{"formula": "Si/Ce-codoped HfO2 in the antipolar Pbca phase, 3.12 cation% Si and 3.12 cation% Ce", "case": "stress-free, one quasi-random Hf30SiCeO64 cell", "xc": "DFT (r2SCAN)", "remark": "not checked against measurements", "smallest pseudocubic lattice constant [Å]": 5.010, "intermediate axis length of the pseudocubic unit cell [Å]": 5.076, "pseudocubic long-axis length [Å]": 5.223}
{"formula": "O interstitial near the SiO2/GaN(1-100) interface", "case": "0.5 Å into the amorphous SiO2 from interface 1, bonded to 2 Si at charge 0, bonded to 2 Si at charge -2", "xc": "hybrid DFT (HSE06)", "remark": "one site in one model; the defect moves or rebonds away from this site; not converged with the cell's size; this method missed its lab check", "energy of the 0/-2 transition level relative to the valence-band edge of GaN [eV]": 2.92, "EC − Et (0/-2, GaN) [eV]": 0.29, "(0/-2) charge transition level above the VBM of amorphous SiO2 [eV]": 3.89, "trap depth below the conduction band of amorphous SiO2, 0/-2 transition [eV]": 3.59}